- hafnium zirconate (HfZrO₄) (space group Pc), pair made of N on the O site and Sr on the Hf site (N_O–Sr_Hf), polar orthorhombic phase, Hf and Zr in alternate (001) planes, charge +1, on the O site with 2 Hf at 2.04 to 2.13 Å and 1 Zr at 2.17 Å, atom: Sr with 7 O at 2.27 to 2.81 Å and 1 N at 2.41 Å, part of the defect: PBEsol ΔSCF on r²SCAN geometries (remark: such values missed their lab check, which had only other elements) Sr 3d core-level binding energy shift relative to substitutional Sr on the Hf site in charge state -2 1.14 eV
- monoclinic ZrO2 (space group P21/c), C on O's site next to Sr on Zr's site, charge 0, on the O site with 3 Zr at 2.05 to 2.16 Å, atom: Sr with 6 O at 2.29 to 2.56 Å and 1 C at 2.76 Å, part of the defect: HSE06 ΔSCF on r²SCAN geometries (remark: such values missed their lab check, which had only other elements) Sr 3d core-level binding energy shift relative to substitutional Sr on the Zr site in charge state -2 1.12 eV
- monoclinic hafnium(IV) oxide, pair made of C on the O site and Sr on the Hf site (C_O–Sr_Hf), charge +2, on the O site with 3 Hf at 2.04 to 2.14 Å, atom: Sr with 7 O at 2.27 to 3.00 Å, part of the defect: PBEsol ΔSCF on r²SCAN geometries (remark: such values missed their lab check, which had only other elements) Sr 3d core-level binding energy shift relative to substitutional Sr on the Hf site in charge state -2 2.16 eV
- tetragonal strontium titanium trioxide, Pt on the Ti site (Pt_Ti), charge 0, atom: Sr with 12 O at 2.65 to 2.88 Å and 1 Pt at 3.38 Å, 3.4 Å from the defect: PBEsol ΔSCF on r²SCAN geometries (remark: such values missed their lab check, which had only other elements) Sr 3d core-level shift relative to the perfect crystal 0.09 eV